DFT results

At the PBEsol on HSE06 geometries level, carbon substituting for oxygen neighboring carbon substituting for oxygen in baddeleyite (zirconia) (charge +1, spin 1/2, on the O site with 3 Zr at a mean 2.09 Å and the O site with 3 Zr at a mean 2.09 Å, about C1 symmetry, nucleus: O with 4 Zr at 2.12 to 2.31 Å, 3.69 Å from the atom with the most spin) shows a ¹⁷O hyperfine coupling (Axx + Ayy + Azz)/3 of -4.99 MHz, an anisotropic ¹⁷O hyperfine coupling constant b (A∥ = a + 2b) of -2.12 MHz, a ¹⁷O nuclear quadrupole coupling e²Qq/h of 0.63 MHz and a spin density integrated over the atom's Voronoi cell of 0.018 electrons. According to DD-PBE0 on HSE06 geometries, zinc substituting for aluminum neighboring magnesium substituting for aluminum in α-alumina (space group #167) (charge 0, spin 1, about C1 symmetry, nucleus: O with 3 Al at 1.85 to 1.98 Å and 1 Zn at 1.93 Å, 2.89 Å from the atom with the most spin) has a ¹⁷O hyperfine coupling (Axx + Ayy + Azz)/3 of -12.6 MHz, an anisotropic ¹⁷O hyperfine coupling constant b (A∥ = a + 2b) of -13.5 MHz, a ¹⁷O nuclear quadrupole coupling e²Qq/h of -4.45 MHz and a spin density integrated over the atom's Voronoi cell of 0.161 electrons. At the DD-PBE0 on HSE06 geometries level, a native oxygen interstitial neighboring a native oxygen interstitial in HfO2 (hafnium oxide) (space group #29) (charge -1, spin 1/2, about C1 symmetry, nucleus: O with 3 Hf at 2.03 to 2.29 Å, 4.03 Å from the atom with the most spin) (remark: this charge is never the stable one; the electron may be partly the host's own) shows a ¹⁷O hyperfine coupling (Axx + Ayy + Azz)/3 of -4.07 MHz, an anisotropic ¹⁷O hyperfine coupling constant b (A∥ = a + 2b) of -4.77 MHz, a ¹⁷O nuclear quadrupole coupling e²Qq/h of 1.95 MHz and a spin density integrated over the atom's Voronoi cell of 0.026 electrons.